Crystal, Theory, Remark, Result
reaction GeFCl2(g) + e⁻ → GeCl2⁻(g) + F(g), ωB97M-V//ωB97X-D3(BJ), not checked against measurements, thermochemical threshold energy at 0 K 1.69 eV
[MoO3F2(H2O)]²⁻(aq) + HF(aq) ⇌ [MoO2F3(OH)]²⁻(aq) + H2O, ωB97M-V/SMD//B3LYP-D4 with 12 explicit outer waters, "not checked against measurements, and ωB97M-V/SMD's mean absolute error on binding constants is 1.8 log units", log10 of the equilibrium constant at 25 °C 1.5; standard Gibbs energy of reaction at 25 °C -8.3 kJ/mol